First-principles data

Li2TaVO6 (space group P4/m) by DFT-PBE => average volume per atom 10.7 Å³ per atom
Cu<sub>2</sub>PbP<sub>2</sub>Cl<sub>2</sub> (space group Fmm2) by TPSS (remark: doubtful: it includes the strain energy of another functional's geometry) => enthalpy of formation -0.16 eV per atom
LiBiO<sub>2</sub> (space group P4mm) by DFT (LDA) => calculated energy gap 1.27 eV
ordered Hf<sub>0.5</sub>Zr<sub>0.5</sub>Cl<sub>4</sub> (space group P2), +3% biaxial strain in the (001) plane, other dimensions held by PBE+D3(BJ) => average nearest-neighbor distance 2.392 Å, minimum first-shell distance around Cl 2.312 Å, maximum distance from Cl to its first-shell neighbors 2.684 Å
CdZnSSe (space group P3m1), +2% biaxial strain in the (0001) plane, other dimensions held by DFT-PBE => softest optical mode frequency at q = 0 (negative if unstable) 49.27 cm^-1
L12 Au<sub>3</sub>Ni, at 2 GPa by EAM (force field) => softest optical mode frequency at q = 0 (negative if unstable) 85.29 cm^-1
ordered GaSe<sub>0.5</sub>S<sub>0.5</sub> (space group P6<sub>3</sub>mc), -1.5% biaxial strain in the (0001) plane by r2SCAN+D4 => average volume per atom 22.6 Å³ per atom
ordered WSe<sub>1.5</sub>Te<sub>0.5</sub>, 2D sheet, -3% uniaxial strain in its plane, at right angles to a shortest lattice vector by PET-OMat-S (machine-learned potential) => energy relative to the unstrained structure 9.459 meV per atom, 2D uniaxial stress σ (positive in tension) -3.088 N/m
VFeCoGe (space group F-43m) by SevenNet-l3i5 (machine-learned potential) => average volume per atom 11.9 Å³ per atom
LiTaO3 (space group R-3c), +4.5% biaxial strain in the (0001) plane, other dimensions held by DFT-r2SCAN (remark: doubtful: two programs disagree under PBEsol) => energy relative to the unstrained structure 43.73 meV per atom
ordered Sc<sub>0.4</sub>In<sub>0.2</sub>Al<sub>0.4</sub>N (space group Immm), at 6 GPa by DFT-PBEsol => unit-cell edge length a 3.063 Å, lattice constant b 4.380 Å, unit-cell edge length c 15.21 Å, calculated density 5.350 g/cm3, average nearest-neighbor distance 2.102 Å
CsTiTeSe (space group Pmm2) by MACE-MPA-0 (machine-learned potential) => softest optical mode frequency at q = 0 (negative if unstable) 16.81 cm^-1
Ca<sub>4</sub>GeN<sub>4</sub> (space group P2<sub>1</sub>/c), +3% biaxial strain in the (010) plane, other dimensions held by r2SCAN+D3(BJ)-ATM => calculated lowest direct bandgap 1.728 eV
wurtzite ZnO (space group P63mc), -3% biaxial strain in the (11-20) plane by HSE06@PBE => calculated energy gap 2.47 eV [experiment: unstrained ZnO (P63mc): band gap = 3.2 eV (bulk)]
2H-SiC, +2.25% shear strain between [0001] and [1-100] by HSE06@PBE => calculated lowest direct bandgap 5.074 eV [experiment: unstrained SiC (cubic, F-43m): smallest direct gap = 6.0 eV (300 K)]
K<sub>8</sub>CrO<sub>6</sub> (space group P6<sub>3</sub>cm) by DFT-r2SCAN => largest atomic spin magnetic moment 1.860 μB
In<sub>5</sub>GaN<sub>6</sub> (space group Cm), -1.6% uniaxial strain along [001] by MACE-MPA-0 (machine-learned potential) => energy relative to the unstrained structure 1.686 meV per atom, uniaxial tensile stress (negative in compression) -2.173 GPa
ordered W<sub>0.5</sub>Mo<sub>0.5</sub>RuCo<sub>2</sub> (space group Amm2), +1% biaxial strain in the (001) plane by DFT-PBEsol => average volume per atom 12.2 Å³ per atom
TiMoN<sub>2</sub> (space group P-6m2) by MACE-MPA-0 (machine-learned potential) (remark: without LO-TO splitting) => top zone-centre optical mode 384 cm^-1
K<sub>2</sub>AgTaS<sub>4</sub> (space group Fddd) by revPBE => hole conductivity effective mass (directional harmonic mean) 1.669 mₑ
CuIn4 (space group I4/mmm) by SevenNet-l3i5 (machine-learned potential) => average volume per atom 23.8 Å³ per atom
PtAu (space group R-3m) by DFT-PBEsol => density of states N(E) averaged over approximately E<sub>F</sub> ± 0.2 eV 0.584 states/eV per atom, average electron speed at the Fermi level 6.346 10⁵ m/s, shear modulus (VRH average) 53.64 GPa, modulus of elasticity (Hill average) 149.3 GPa, elastic constant C<sub>11</sub> 341.2 GPa, elastic constant C<sub>12</sub> 183.5 GPa
MoSi<sub>3</sub>C<sub>4</sub> (space group Cm), -3% uniaxial strain along [001], other dimensions held by DFT-PBE (remark: doubtful: the average over energy may be far from the value at the Fermi level itself, and can even change the other way) => density of states N(E) averaged over approximately E<sub>F</sub> ± 0.4 eV 0.237 states/eV per atom
Al2SeS, sheet by PET-OMAD-S (machine-learned potential) (remark: without LO-TO splitting) => top zone-centre optical mode 468 cm^-1
FeCo<sub>9</sub> (space group P-6m2), at 3 GPa by DFT-PBE => density of states N(E) averaged over approximately E<sub>F</sub> ± 0.2 eV 0.943 states/eV per atom, spin polarisation in the vicinity of the Fermi level -60.82 %, largest atomic spin magnetic moment 2.349 μB
ordered BaZr<sub>0.5</sub>Ti<sub>0.5</sub>O<sub>3</sub> (space group I4/mmm), on the lattice of Ba2ZrPbO6 by DFT-PBEsol (remark: doubtful) => hole conductivity effective mass (directional harmonic mean) 1.296 mₑ
ordered SrZr<sub>0.5</sub>Hf<sub>0.5</sub>O<sub>3</sub> (space group Pmm2), on the lattice of Sr2ZrTiO6 by DFT-PBEsol => average nearest-neighbor distance 2.123 Å, average nearest-neighbor distance at the 5-coordinate Hf site 1.999 Å
Sb2SeTe2, sheet, -1.5% uniaxial strain along a shortest lattice vector by DFT-r2SCAN (remark: doubtful) => electron affinity 4.10 eV
CsRbZrCl<sub>6</sub> (space group F-43m) by DFT (LDA) => softest optical mode frequency at q = 0 (negative if unstable) 46.92 cm^-1
FeCoMnNi (space group P4mm), on the lattice of FeCoPtNi by DFT (LDA) => total magnetic moment per atom 2.16 Bohr magnetons per atom [experiment: unstrained FeCoMnNi (fcc, Fm-3m): saturation moment per atom = 0.19 μB (as-cast, not at 0 K)]
AuCu<sub>3</sub>O<sub>8</sub> (space group Amm2) by PBE+D3(BJ) => density of states N(E) averaged over approximately E<sub>F</sub> ± 0.4 eV 0.558 states/eV per atom
LuF<sub>3</sub> (space group P-3m1) by PBE+SOC => calculated energy gap 6.50 eV